First-principles data

At the GGA-PBE level, Ag2Te [#224] shows a heat of formation of 0.1 eV atom⁻¹. In experiments on Ag2Te (P21/c), the formation enthalpy is -36 kJ/mol (298.15 K).